First-principles data

MgBiS2I (space group C2/m)
functional: hybrid DFT (HSE06)
E$_{form}$: -0.89 eV per atom

ordered Pd$_3$AuZn$_{1.5}$Cd$_{0.5}$ (space group I4mm, no. 107)
functional: SevenNet-0 (machine-learned potential)
remark: doubtful: it relaxed to a cell whose proportions differ from the given one's by over 8%; without LO-TO splitting
highest optical phonon frequency at Γ: 178 cm-1

Ca$_4$BiTe$_2$Br (space group I4/mmm, no. 139), under an applied pressure of 2 GPa
functional: hybrid DFT (HSE06)
calculated band gap: 1.63 eV

L12 Pd3Sn (space group Pm-3m), +0.75% biaxial strain in the (111) plane
functional: DFT (LDA)
minimum optical phonon frequency ω$_{min}$ at the Γ point (imaginary modes negative): 111.8 cm-1